Calculated properties

r2SCAN gives the (0001) surface of Sc5Bi3 [P63/mcm] a CH4 adsorption energy ΔE_ads in the molecular state from r2SCAN of -0.32 eV.
r²SCAN+rVV10 gives TiSn3O8 [P2/c] a ΔE_f of -2.29 eV per atom.
r2SCAN gives the neutral zinc vacancy in Pd9Zn3B [P2_1/c] (in the zinc-rich limit) an E_form of 2.38 eV.
r²SCAN+D4 predicts that Sb3Te4(0001) [R-3m] has an electron work function of 4.33 eV.
r²SCANh gives Ba6SrCuSn8O24 [Cmcm] a volumetric mass density of 6.92 g/cm^3 and an energy above the convex hull of competing phases of 39 meV atom⁻¹.
r²SCAN+rVV10 gives CsLu2CuTeSe3 [Cmcm] an incompressibility of 49 GPa.
r2SCAN gives Li4Sr4Sb3As [Pm] a volumetric mass density of 4.28 g/cm^3, an energy above the convex hull of competing phases of 12 meV atom⁻¹ and a crystal binding energy relative to isolated atoms of 3.14 eV per atom.
r2SCAN gives Zr3Nb2MnGe3 [Immm] a volumetric mass density of 7.42 g/cm^3, an energy above the convex hull of competing phases of 48 meV atom⁻¹, a crystal binding energy relative to isolated atoms of 5.68 eV per atom and a N(E_F) of 0.42 per eV per atom.
r²SCAN+U gives Ni3MnO5 [C2/m] an atomic volume of 9.8 Å^3/atom.
the study of a defect (r²SCAN, against HSE06's band edges, with one trapped carrier's self-interaction removed) gives interstitial Li in PbBiAlTiO6 [R3m] a defect formation energy at mid-gap under the most favorable growth conditions of 1.36 eV and an E_f(Li_i) at E_F = E_VBM + E_g/2 with μ_Li at its elemental value of -1.07 eV.
HSE06 predicts that Li2LaAlO4 [I-42m] has a calculated direct gap E_g^dir of 6.75 eV, a volumetric mass density of 4.53 g/cm^3 and an energy above the convex hull of competing phases of 27 meV atom⁻¹.
r2SCAN predicts that CeGd3O6 [Ia-3] has an atomic volume of 16.2 Å^3/atom.